First-principles data

| Compound | Space group | Case | Functional | Remark | Result |
|---|---|---|---|---|---|
| MnAlSi | I4mm | (110) face, film thickness 8.5 Å | optPBE-vdW | - | γ_surf 1.83 J m-2 |
| SrCaZrPbO6 | R3 | - | GGA-PBEsol | - | compression modulus 133 GPa |
| Ba3Cu2O5 | - | (010)-oriented film, thickness: approx. 8 Å, indexing: ordered cell, substitution: Sr for outermost Ba | GGA-PBEsol | - | avg. NN distance r_NN 2.088 Å; thickness d from the bottommost to the topmost atom 6.700 Å; minimum distance d_min from a substitution site to any atom in the rest of the slab 2.483 Å |
| Ca2Co5Ge4 | C2/m | - | GGA-PBEsol | - | net magnetization 0.07 μ_B/atom |
| Ga7AlP4As4 | R3m | - | r2SCANh | - | computed largest eigenvalue gap in the neighborhood of the Fermi level 2.080 eV; computed gap between the highest occupied and lowest unoccupied levels 2.080 eV |
| Ba2Pd3AgIn4 | C222 | Pb substituting for In (site 2 of 3), 1 in 12 | r²SCAN | - | a 6.888 Å; b lattice parameter 6.967 Å; unit-cell parameter c 10.57 Å; mean dopant–neighbour distance over the 4 closest atoms 2.820 Å; volume change per atom 0.446 % |
| Cr6AlP | Pm-3 | neutral Cr-on-Al antisite, 32-atom cell, from the pure elements | HSE06 | doubtful: it includes the strain energy of another functional's geometry | E_f 2.48 eV |
| BaMoO4 | P21/m | (100) face, film thickness 13.8 Å | LDA | - | E_vac − E_CBM 2.23 eV |
| L12 TaRh3 | Pm-3m | point defect Zr_Ta, substituted fraction x = 1/8 | LDA (VWN) | - | DOS within ~0.4 eV of E_F 0.664 states/eV per atom |
| Hf2ZrTaSi2 | Fmm2 | (110) face, film thickness 8.9 Å | HSE06 | - | workfunction 3.64 eV |
| Pd6Cu2Ge | C2/m | Ga substituting for Ge, 1 in 4 | SG4 | doubtful: it includes the strain energy of another functional's geometry | substitution energy -0.24 eV |
| KPbBi | P63mc | - | PET-OMAD-S (machine-learned potential) | - | elastic stiffness constant C44 11.32 GPa; Poisson's ratio (Voigt–Reuss–Hill average) 0.276; longitudinal sound speed in the polycrystalline material 2.171 km s⁻¹; polycrystalline transverse sound velocity 1.207 km s⁻¹; θ_D from elastic constants 118.1 K |
| BaCuSi2P3 | P21/m | point defect Ni_Cu, substituted fraction x = 1/6 | GGA-PBEsol | - | computed gap between the highest occupied and lowest unoccupied levels 0.000 eV |
| La2Rh4Ga3Al | C222 | - | GGA-PBEsol | - | DOS within ~0.4 eV of E_F 0.556 states/eV per atom |
| Ca8Mg2In | Imm2 | (010) face, film thickness 8.8 Å | HSE06 | doubtful: it includes the strain energy of another functional's geometry | γ_surf 0.50 J m-2 |
| ordered HfTe0.5Se3.5 | Pm | - | r²SCAN | - | density 6.688 g/cm³; avg. NN distance r_NN 2.576 Å; a 5.974 Å; b lattice parameter 6.974 Å; unit-cell parameter c 6.184 Å; cell angle beta (conventional cell) 91.44 deg |
| Mo2SnS6 | P3m1 | point defect Te_S (site 5 of 6), substituted fraction x = 1/24 | r2SCAN+D3(BJ)+SOC | - | computed gap between the highest occupied and lowest unoccupied levels 0.185 eV |
| IrIn3 | Cmcm | point defect V_Ir^{0}, 24-atom host supercell | r²SCAN | - | mean radial displacement of the defect's first coordination shell (positive outward) 0.045 Å; displacement d_max of the most displaced host atom 0.206 Å |
| Ba2Ag2Sn | C2/c | (010) face, film thickness 6.3 Å | r2SCAN+D3(BJ) | - | workfunction 2.43 eV |
| Ag2Al2S3Se | C2 | point defect P_S (site 1 of 2), substituted fraction x = 1/12 | DSH | - | computed largest eigenvalue gap in the neighborhood of the Fermi level 1.616 eV; computed gap between the highest occupied and lowest unoccupied levels 1.379 eV; net magnetic moment of the simulation cell (spin only) 1 Bohr magnetons; maximum local spin moment 0.283 Bohr magnetons |
| KNa2PO3S | Cm | point defect S_P^{0}, 32-atom host supercell | AM05 | - | net magnetic moment of the simulation cell (spin only) 1 Bohr magnetons; maximum local spin moment 0.511 Bohr magnetons |
| pyrite PdN2 | Pa-3 | (001) face, film thickness 9.7 Å | HISS | - | E_vac − E_CBM 3.84 eV |
| Nb3Rh | Fm-3m | (110) face, film thickness 4.5 Å | BEEF-vdW | - | workfunction 4.46 eV |
| CaZnGe | P63/mmc | (11-20) face, film thickness 4.2 Å | GGA-PBEsol | - | workfunction 3.37 eV |
| GaI2 | C2/m | Ge substituting for Ga, 1 in 8 | mTASK | - | computed largest eigenvalue gap in the neighborhood of the Fermi level 0.830 eV; computed gap between the highest occupied and lowest unoccupied levels 0.000 eV |
| Cu2HfS3 | P21/m | - | vdW-DF3-opt1 | doubtful | electron effective mass m* 0.96 mₑ |
| RuCoCu2Al6 | P3m1 | - | MACE-MPA-0 (machine-learned potential) | - | atomic volume 14.8 Å3/atom |
| TiAl3 | I4/mmm | point defect Fe_Al (site 2 of 5), doped with 4.17% iron | TM | - | DOS within ~0.4 eV of E_F 0.429 states/eV per atom; spin polarisation near the Fermi level 4.53 %; net magnetic moment of the simulation cell (spin only) 1.794 Bohr magnetons; maximum local spin moment 2.206 Bohr magnetons |
| PtTe5 | Cmmm | point defect Au_Pt, substituted fraction x = 1/6 | GGA-PBEsol | - | DOS within ~0.4 eV of E_F 0.387 states/eV per atom |
| Zr3SnN | Cmcm | point defect Ge_Sn, substituted fraction x = 1/6 | HSE06 | - | DOS within ~0.4 eV of E_F 0.366 states/eV per atom |
| Mg3VRh4 | P4/mmm | point defect Vac_Mg^{0} (8-fold site), 32-atom host supercell | r2SCAN+D3(BJ)-ATM | - | DOS within ~0.4 eV of E_F 0.736 states/eV per atom; spin polarisation near the Fermi level 23.70 %; net magnetic moment of the simulation cell (spin only) 2.208 Bohr magnetons; maximum local spin moment 0.621 Bohr magnetons |
| YSc3In2N6 | C2 | point defect Si_N (site 1 of 3), substituted fraction x = 1/18 | r2SCAN+D3(BJ) | doubtful: it includes the strain energy of another functional's geometry | substitution energy 6.00 eV |